{"formula": "Co4AgSe8", "sg": "I-4m2", "case": "neutral Se-site vacancy (3-fold site), 26 atoms per supercell, pure elements as reference", "xc": "MACE-MPA-0 (machine-learned potential)", "formation enthalpy [eV]": 1.67}
{"formula": "Pd6Sn2Te", "sg": "P-62m", "case": "neutral Pd-site vacancy (12-fold site), 27 atoms per supercell, pure elements as reference", "xc": "GGA-PBEsol", "formation enthalpy [eV]": 0.78}
{"formula": "Cd2Zn3S2Se3", "sg": "Imm2", "case": "neutral Zn interstitial, 30 atoms per supercell, pure elements as reference", "xc": "optPBE-vdW", "remark": "doubtful: it includes the strain energy of another functional's geometry", "formation enthalpy [eV]": 2.45}
{"formula": "TlCr5S8", "sg": "C2/m", "case": "neutral S vacancy (site 3 of 4), 28-atom cell, from the pure elements", "xc": "GGA-PBEsol", "remark": "not the ground state; doubtful: it relaxed to a cell whose proportions differ from the given one's by over 8%", "formation enthalpy [eV]": 2.75}
{"formula": "La5Zn3", "sg": "P4/mmm", "case": "neutral Zn interstitial, 32-atom supercell, Zn-rich conditions", "xc": "GGA-PBEsol", "formation enthalpy [eV]": 0.89}
{"formula": "Pd2InO4", "sg": "I41/a", "case": "neutral H interstitial, 28-atom cell, from the pure elements", "xc": "GGA-PBEsol", "formation enthalpy [eV]": -0.78}
{"formula": "CaCO3-IIIb", "sg": "P-1", "case": "neutral Ca vacancy (8-fold site), 40-atom cell, from the pure elements", "xc": "r²SCAN+D3(BJ)-ATM", "remark": "doubtful: it includes the strain energy of another functional's geometry", "formation enthalpy [eV]": 10.83}
{"formula": "Nb3Ru7Ir2", "sg": "P-4m2", "case": "neutral Ru-site vacancy (site 1 of 4), 48 atoms per supercell, pure elements as reference", "xc": "r2SCAN meta-GGA", "formation enthalpy [eV]": 2.42}
{"formula": "TiTaAl4", "sg": "Cmcm", "case": "neutral interstitial H, 36 atoms per supercell, pure elements as reference", "xc": "DFT-LDA", "remark": "doubtful: it includes the strain energy of another functional's geometry", "formation enthalpy [eV]": -0.01}
{"formula": "Ni5CuGe2", "sg": "Pbam", "case": "neutral Ni-on-Cu antisite defect, 32 atoms per supercell, pure elements as reference", "xc": "vdW-DF2", "remark": "doubtful: it includes the strain energy of another functional's geometry", "formation enthalpy [eV]": -0.63}
{"formula": "Y8SbAs3Te4", "sg": "R-3m", "case": "neutral As-site vacancy, 32 atoms per supercell, pure elements as reference", "xc": "PET-OMAD-S (machine-learned potential)", "formation enthalpy [eV]": 4.18}
{"formula": "Ga7P6As", "sg": "R3", "case": "neutral Ga vacancy (site 2 of 3), 28-atom cell, from the pure elements", "xc": "PET-OMat-S (machine-learned potential)", "formation enthalpy [eV]": 3.97}
{"formula": "Ti2SbTe2", "sg": "R-3m", "case": "neutral Te-site vacancy, 35 atoms per supercell, pure elements as reference", "xc": "r²SCAN+D3(BJ)", "formation enthalpy [eV]": 2.82}
{"formula": "Zn2SeTe", "sg": "Cm", "case": "neutral Te-site vacancy (site 1 of 3), 36 atoms per supercell, pure elements as reference", "xc": "GGA-PBEsol", "formation enthalpy [eV]": 2.90}
{"formula": "Zr3TaC2N2", "sg": "R-3m", "case": "neutral Ta-site vacancy, 32 atoms per supercell, pure elements as reference", "xc": "GGA-PBEsol", "formation enthalpy [eV]": 6.65}
{"formula": "Sc2Co3Ga", "sg": "R-3m", "case": "neutral Ga-site vacancy, 24 atoms per supercell, pure elements as reference", "xc": "GGA-PBEsol", "formation enthalpy [eV]": 3.03}
{"formula": "K2CdSnS4", "sg": "C2", "case": "neutral K interstitial, 32-atom cell, from the pure elements", "xc": "MACE-MPA-0+D3(BJ) (machine-learned potential)", "formation enthalpy [eV]": -0.69}
{"formula": "BaFeSi3", "sg": "I4mm", "case": "neutral Fe vacancy, 25-atom cell, from the pure elements", "xc": "PET-OMat-S (machine-learned potential)", "formation enthalpy [eV]": 0.17}
{"formula": "Mg5AgZn2", "sg": "Fmmm", "case": "neutral interstitial O, 32 atoms per supercell, pure elements as reference", "xc": "TM", "remark": "doubtful: it includes the strain energy of another functional's geometry", "formation enthalpy [eV]": -3.71}
{"formula": "beta-CoSO4", "case": "neutral Co-on-S antisite defect, 48 atoms per supercell, pure elements as reference", "xc": "r²SCAN+rVV10", "remark": "not the ground state; doubtful: it includes the strain energy of another functional's geometry", "formation enthalpy [eV]": 4.42}
{"formula": "WSn3S4Se4", "sg": "R3m", "case": "neutral S-site vacancy (next to 3 Sn), 48 atoms per supercell, pure elements as reference", "xc": "GGA-PBEsol", "formation enthalpy [eV]": -0.12}
{"formula": "TiRuZn", "sg": "I4mm", "case": "neutral Zn-on-Ru antisite defect, 27 atoms per supercell, pure elements as reference", "xc": "GGA-PBEsol", "formation enthalpy [eV]": 1.38}
{"formula": "In8Te3Se4S", "sg": "Pm", "case": "neutral S-on-Te antisite defect (site 1 of 3), 32 atoms per supercell, pure elements as reference", "xc": "rVV10", "formation enthalpy [eV]": -0.59}
{"formula": "In3Ga5P8", "sg": "Amm2", "case": "neutral interstitial Li, 32 atoms per supercell, pure elements as reference", "xc": "AM05", "remark": "doubtful: it includes the strain energy of another functional's geometry", "formation enthalpy [eV]": 0.58}
{"formula": "Pt6AuSn", "sg": "P4/mmm", "case": "neutral interstitial B, 32 atoms per supercell, pure elements as reference", "xc": "r2SCAN meta-GGA", "formation enthalpy [eV]": -0.71}
{"formula": "Ba4SrGaAl5", "sg": "P-6m2", "case": "neutral Al-on-Ba antisite defect (14-fold site), 44 atoms per supercell, pure elements as reference", "xc": "r²SCAN+SOC", "remark": "doubtful: it includes the strain energy of another functional's geometry", "formation enthalpy [eV]": 1.29}
{"formula": "Mo2CuAl9", "sg": "P312", "case": "neutral Cu-on-Mo antisite defect (next to 12 Al), 36 atoms per supercell, pure elements as reference", "xc": "r2SCAN meta-GGA", "formation enthalpy [eV]": 1.60}
{"formula": "Co4InS8", "sg": "F-43m", "case": "neutral In-on-S antisite (4-fold site), 26-atom cell, from the pure elements", "xc": "r2SCAN meta-GGA", "formation enthalpy [eV]": 1.58}
{"formula": "SrLaPSe", "sg": "R3m", "case": "neutral Se-on-P antisite defect, 28 atoms per supercell, pure elements as reference", "xc": "HSE06 hybrid DFT", "remark": "doubtful: it includes the strain energy of another functional's geometry", "formation enthalpy [eV]": -1.21}
{"formula": "Cd5ZnSe4Te2", "sg": "Cm", "case": "neutral Se-site vacancy (site 1 of 4), 36 atoms per supercell, pure elements as reference", "xc": "r2SCAN meta-GGA", "formation enthalpy [eV]": 3.05}
{"formula": "WMo7N4", "sg": "Pmm2", "case": "neutral W-on-Mo antisite defect (site 7 of 7), 24 atoms per supercell, pure elements as reference", "xc": "SevenNet-l3i5 (machine-learned potential)", "formation enthalpy [eV]": 0.33}
{"formula": "GdNi2O4", "sg": "I41/a", "case": "neutral O interstitial, 28 atoms per supercell, pure elements as reference", "xc": "HSE06 hybrid DFT", "remark": "doubtful: it includes the strain energy of another functional's geometry", "formation enthalpy [eV]": 2.30}